Simulation summary

Rb2MnSe3 in Cmcm, orthorhombic | r2SCAN | frozen-geometry energy gain of ferromagnetic over antiparallel order: 0.9 meV per magnetic atom | shift in FM stabilisation energy relative to antiparallel order for each 1% of volume expansion: 0.02 meV per magnetic atom | FM/AFM ratio of local magnetic moment magnitudes: 1.00 | volume change on going from antiparallel to parallel spin order: 0.01 %
MnRh4Ge2 in R-3m, rhombohedral | r2SCAN | frozen-geometry energy gain of ferromagnetic over antiparallel order: -35.8 meV per magnetic atom | shift in FM stabilisation energy relative to antiparallel order for each 1% of volume expansion: 0.32 meV per magnetic atom | FM/AFM ratio of local magnetic moment magnitudes: 0.97 | volume change on going from antiparallel to parallel spin order: 0.03 %
MnCo3Si4 in R3, rhombohedral | r2SCAN | frozen-geometry energy gain of ferromagnetic over antiparallel order: 27.0 meV per magnetic atom | shift in FM stabilisation energy relative to antiparallel order for each 1% of volume expansion: -0.46 meV per magnetic atom | FM/AFM ratio of local magnetic moment magnitudes: 1.23 | volume change on going from antiparallel to parallel spin order: -0.15 %
CoNbTe2 in P21/c, monoclinic | r2SCAN+rVV10 | frozen-geometry energy gain of ferromagnetic over antiparallel order: -9.9 meV per magnetic atom | shift in FM stabilisation energy relative to antiparallel order for each 1% of volume expansion: 0.00 meV per magnetic atom | FM/AFM ratio of local magnetic moment magnitudes: 0.92 | volume change on going from antiparallel to parallel spin order: 0.00 %
NdFe2Al in Pmma, orthorhombic | r2SCAN (remark: 4f moments left out) | frozen-geometry energy gain of ferromagnetic over antiparallel order: 1.6 meV per magnetic atom | shift in FM stabilisation energy relative to antiparallel order for each 1% of volume expansion: -0.03 meV per magnetic atom | FM/AFM ratio of local magnetic moment magnitudes: 1.00 | volume change on going from antiparallel to parallel spin order: -0.02 %